Computed values

PET-OMAD-S (machine-learned potential) predicts that germanium (Ge) has a bulk modulus B of 63 GPa. In experiments on it, the bulk modulus is 75 GPa (diamond, 300 K).

RPBE gives YInN2 (space group P4/nmm) (+1.6% uniaxial strain along [110]) a calculated smallest valence-to-conduction band gap at the same k-point of 0.881 eV.

rVV10 predicts that ordered MoS₁.₅Se₀.₅ (space group P3m1, trigonal) has an electron effective mass of 0.68 m_e.

DFT-PBEsol gives La₂Mn₃Ir₃Ge₄ (space group P2/m, monoclinic) (+1.5% (001) biaxial strain) a cell volume per atom of 17 A^3/atom.